Simulation summary

Calculations on the As_Hf defect in baddeleyite-type HfO2 (net spin moment: 0 μB for charge -3, 1 μB for charge -4) with HSE06 (remark: one charge is never the lowest (negative U); the same atoms are lower as another defect; it has rearranged away from the named sites) yield a mass-weighted displacement ΔQ between charge states -3 and -4 of 12.00 amu^½ Å and a peak atomic displacement for the -3/-4 charge-state pair of 1.30 angstrom.
With HISS, we obtain for the Ge_Si-H_i associate in Si (net spin moment: 0 μB for charge +1, 1 μB for charge 0) (remark: one charge is never the lowest (negative U)) a mass-weighted displacement ΔQ between charge states +1 and 0 of 0.85 amu^½ Å and a peak atomic displacement for the +1/0 charge-state pair of 0.08 angstrom.
Calculations on the Sn_Si-v_O associate in α-quartz SiO2 (space group P3_221, no. 154) (net spin moment: 1 μB for charge +1, 0 μB for charge 0) with HISS (remark: one charge is never the lowest (negative U)) yield a mass-weighted displacement ΔQ between charge states +1 and 0 of 10.40 amu^½ Å and a peak atomic displacement for the +1/0 charge-state pair of 1.44 angstrom.
With HSE06, we obtain for Ru on Ga's site in wurtzite GaN (space group P63mc) (net spin 3 μB at charge 0 and 4 μB at charge -1, in a metastable form at charge 0) (remark: a lower electronic state was found; the spin is unsure) a mass-weighted displacement ΔQ between charge states 0 and -1 of 3.13 amu^½ Å and a peak atomic displacement for the 0/-1 charge-state pair of 0.24 angstrom.
Calculations on a Ga dangling-bond centre with two As and one O neighbours near the interface of Al2O3 and cation-terminated In0.5Ga0.5As(001) (bottom cation-terminated (001) In0.5Ga0.5As/Al2O3 interface #2, site 0.3 Å into In0.5Ga0.5As) with HSE06 (remark: one site in one model; one charge is only metastable; its depth differs with its charge; this method failed its lab check on Si and SiC; includes rebonding) yield a mass-weighted displacement ΔQ between charge states +1 and -1 of 19.8 amu^½ Å.
Calculations on the Pd_Si defect in 4H-SiC (space group P6_3mc, no. 186) (at a hexagonal (h) Si lattice site, total spin moment 1 μB in the +1 charge state and 2 μB in the 0 charge state) with HISS yield a mass-weighted displacement ΔQ between charge states +1 and 0 of 0.81 amu^½ Å and a peak atomic displacement for the +1/0 charge-state pair of 0.08 angstrom.
With r²SCAN, we obtain for the As_N defect in beta-Si3N4 (3-fold Si-coordinated N site, mean distance 1.74 Å, total magnetic moment 1 μB for q = -1 and 0 μB for q = -2, metastable configuration for q = -1) (remark: one charge is never the lowest (negative U)) a mass-weighted displacement ΔQ between charge states -1 and -2 of 2.00 amu^½ Å and a peak atomic displacement for the -1/-2 charge-state pair of 0.29 angstrom.
Calculations on Co on Zr's site in monoclinic ZrO2 (space group P21/c) (net spin 4 μB at charge -1 and 3 μB at charge -2) with r²SCAN yield a mass-weighted displacement ΔQ between charge states -1 and -2 of 1.66 amu^½ Å and a peak atomic displacement for the -1/-2 charge-state pair of 0.14 angstrom.
Calculations on the Fe_Al defect in alpha-Al2O3 (space group R-3c, no. 167) (spin magnetic moments of 4 and 5 μB in charge states +1 and 0, respectively, metastable in charge state +1) with DD-r2SCAN yield a mass-weighted displacement ΔQ between charge states +1 and 0 of 1.35 amu^½ Å and a peak atomic displacement for the +1/0 charge-state pair of 0.12 angstrom.